Within r2SCAN+rVV10, without spin-orbit coupling, over all directions, rhombohedral magnesium aluminum selenide MgAl₂Se₄ in R3̄m is found to have an electron effective mass of 0.21 m₀.
rhombohedral lanthanum praseodymium aluminum oxide LaPr₃Al₄O₁₂ in R32 was studied in Boltzmann equation in the hybrid HSE06, where its off-diagonal share of the lattice thermal conductivity at 300 K in an HSE06 BTE calculation equals 14.62 %, its anisotropy factor κ_lat(max)/κ_lat(min) at T = 300 K from the BTE with the HSE06 hybrid functional equals 1.40, its lattice contribution to the thermal conductivity at 300 K, minimized over direction (Boltzmann equation, HSE06 hybrid functional) equals 6.29 W/(m·K), its average phonon linewidth as a percentage of frequency at 300 K from a BTE calculation at the HSE06 level equals 2.48 % and its orientation-averaged phonon thermal conductivity at 300 K calculated with the HSE06 hybrid functional equals 7.1 W/(m·K).
cubic yttrium fluoride YF₃ (100) in Pm3̄m was studied in DFT-r2SCAN (remark: may be polar), where its E_surf equals 1.9 J/m².
tetragonal intermetallic FeCo₈ in I4/mmm was studied in phonons alone in PBEsol, with the spins held in order, at 300 K, where its phonon-limited electron mean free path at 300 K equals 61.2 nm and its phonon-limited electrical resistivity at 300 K equals 2.40 μΩ·cm.
cristobalite-type BPO4 in I-4 was studied in DFT-r2SCAN, where its highest principal lattice thermal conductivity (LTC) at 300 K from an r2SCAN phonon BTE calculation equals 55.01 W/(m·K).
orthorhombic samarium aluminum germanide Sm₂Al₃Ge₄ in Cmce was studied in DFT-r2SCAN, where its atomic volume equals 20 Å3/atom.
monoclinic GaSiO₃ in C2/c was studied in DFT-HSE06, where its computed bandgap equals 5.4 eV.
Within DFT-r2SCAN, rhombohedral intermetallic Sc₃TaZn₃ in R3m (remark: the magnetic order is undecided) is found to have a net magnetization of 0.1 Bohr magnetons per atom.
orthorhombic lanthanum nickel oxide La₄Ni₃O₁₀ in Cmce was studied in DFT-r2SCAN, where its crystal density equals 7.15 g cm⁻³, its energy relative to competing phases equals -2 meV per atom, its cohesive energy equals 6.11 eV per atom and its density of states at the Fermi energy equals 0.11 per eV per atom. As measured, La4Ni3O10 (Fmmm) has a density of 7.16 g/cm³ (powder, 298 K, from literature cell parameters, X-ray density).
orthorhombic gallium tantalum oxide GaTaO₄ in Pnc2 was studied in Boltzmann equation in r2SCAN, where its off-diagonal fraction κ_OD/κ_L at 300 K (BTE, r2SCAN) equals 7.39 %, its ratio of largest to smallest principal lattice thermal conductivity at 300 K from the phonon Boltzmann equation at the r²SCAN level equals 1.50, its lattice thermal conductivity along the least conductive direction at 300 K (BTE, r2SCAN) equals 5.04 W/(m·K), its mean ratio of phonon line width to phonon frequency at 300 K (DFT-BTE, r2SCAN) equals 2.49 % and its Tr(κ_L)/3 (r2SCAN, T = 300 K) equals 6.69 W/(m·K).
Within DFT-r2SCAN, tetragonal lanthanum iridium sulfide La₅IrS₄ (110) in I4/m is found to have an E_surf of 0.8 J/m².
Sc3GeN2 in P63/mmc was studied in DFT-r2SCAN, where its crystal density equals 4.66 g cm⁻³, its energy relative to competing phases equals 47 meV per atom, its cohesive energy equals 5.96 eV per atom and its density of states at the Fermi energy equals 0.18 per eV per atom.
monoclinic In₃Te₂S₂ in C2/m was studied in r2SCAN+rVV10, where its atomic volume equals 26 Å3/atom.
Within DFT-r2SCAN, the (010) surface of TiMo3 in Immm is found to have an electron work function of 4.6 eV.
Within AMSET without the carriers' screening of phonons (r2SCAN's bands fitted to HSE06's, with spin-orbit coupling), orthorhombic SrCu₂GeSe₄ in Ama2 is found to have a fraction of electron scattering due to polar phonons in the pure crystal at 600 K of 97 %, a best-to-worst-axis S²σ ratio at 600 K from AMSET, at the electron concentration that maximizes the best-axis S²σ of 3.0, a (S²σ)_max along the best-performing axis (n-type, T = 600 K, AMSET) of 12.9 μW/(cm K²), an AMSET n-type conductivity at 600 K for n = 10¹⁹ cm⁻³ of 26 S/cm and an electron mobility at n = 10¹⁹ cm⁻³ and 600 K (AMSET) of 16 cm²/Vs.
triclinic W₃TeO₁₂ in P1 (temperature: 300) was studied in Boltzmann equation in PBEsol, where its directionally averaged lattice thermal conductivity κ_l at 300 K from the phonon BTE with PBEsol force constants equals 8.99 W/(m·K), its lowest directional κ_L at 300 K from the PBEsol phonon Boltzmann transport equation equals 8.30 W/(m·K), its lattice thermal conductivity anisotropy κ_max/κ_min at 300 K (PBEsol, BTE) equals 1.19, its average phonon linewidth-to-frequency ratio at 300 K from the Boltzmann transport equation with PBEsol equals 1.74 % and its relative contribution of phonon coherences to the lattice thermal conductivity at 300 K (BTE, PBEsol) equals 5.65 %.
Within r2SCAN+rVV10, monoclinic zirconium copper antimonide Zr₂CuSb₃ in P2₁/m is found to have a crystal density of 7.60 g cm⁻³, an energy relative to competing phases of 76 meV per atom, a cohesive energy of 4.62 eV per atom and a density of states at the Fermi energy of 0.36 per eV per atom.
orthorhombic cesium copper oxide CsCuO₂ in Cmcm was studied in DFT-r2SCAN, where its aa component of the lattice thermal conductivity tensor at 300 K (BTE with r2SCAN force constants) equals 1.04 W/(m·K), its κ_ph(300 K) parallel to b from the Peierls–Boltzmann equation at the r²SCAN level equals 1.15 W/(m·K), its c-axis lattice thermal conductivity at 300 K from the Boltzmann transport equation with r2SCAN equals 11.67 W/(m·K), its Λ_50 at 300 K (phonon BTE, r2SCAN) equals 7.8 nm, its lattice contribution to the thermal conductivity at 300 K (directional average, single isotope per element, r2SCAN + BTE) equals 4.71 W/(m·K) and its four-phonon contribution to the total scattering rate of heat-carrying phonons at 300 K (BTE, r2SCAN) equals 18.8 %.
Within DFT-HSE06, Cd4ZnTe5 in I-4 is found to have a computed bandgap of 1.7 eV. In experiments on Cd0.8Zn0.2Te (alloy, F-43m), the optical gap is 1.57 eV (300 K, transmission cut-on energy, optical transmission).
Within derived from AMSET without the carriers' screening of phonons (r2SCAN's bands fitted to HSE06's, with spin-orbit coupling), and from the phonons' Boltzmann equation (r2SCAN+rVV10), Sc2TeS2 in Immm is found to have a figure of merit zT at 600 K and optimal hole doping, with κ_l scaled from its 300 K value of 0.096.
monoclinic yttrium tantalum nitride YTa₃N₆ in P2₁/m was studied in DFT-r2SCAN, where its aa component of the lattice thermal conductivity tensor at 300 K (BTE with r2SCAN force constants) equals 1.77 W/(m·K), its κ_ph(300 K) parallel to b from the Peierls–Boltzmann equation at the r²SCAN level equals 4.78 W/(m·K), its c-axis lattice thermal conductivity at 300 K from the Boltzmann transport equation with r2SCAN equals 1.54 W/(m·K), its Λ_50 at 300 K (phonon BTE, r2SCAN) equals 3.0 nm, its lattice contribution to the thermal conductivity at 300 K (directional average, single isotope per element, r2SCAN + BTE) equals 2.71 W/(m·K) and its four-phonon contribution to the total scattering rate of heat-carrying phonons at 300 K (BTE, r2SCAN) equals 13.7 %.
triclinic yttrium aluminum oxide Y₄Al₄O₁₁ in P1 was studied in DFT-HSE06, where its computed bandgap equals 2.8 eV.
Within DFT-r2SCAN, Ni3RhAl4 in P4/mmm is found to have a room-temperature resistivity of 8 μΩ·cm.
Within optB86b-vdW, trigonal Ge₂Se₃ in P3̄m1 is found to have a net magnetization of 0.0 Bohr magnetons per atom.